First-principles data

compound  space group  case  functional  remark  direction-averaged hole mass mh (harmonic mean) [mₑ]
AsGa3Te4Zn  P1, #1  on the lattice of ZnIn3AsTe4  AK13  -  0.435
C3H5N3O8  Cmc21  -  r2SCAN+rVV10  doubtful  5.830
ordered BeS0.5Se0.5  I-42d, #122  -3% biaxial strain in the (100) plane  GLLB-SC  -  0.445
AsBa2BiO6  Fm-3m, #225  -  PBEsol  doubtful  0.739
C6H3Cl2NO2  P21/m  at 2 GPa  HSE06+D3(BJ)  doubtful  3.178
Sr2ZnPBi  P21/m  -  r²SCAN  -  0.122
O6Si2Sn  C222, #21  -  r²SCAN  -  1.955
POCl3  Pmn21  -  LDA  doubtful  2.800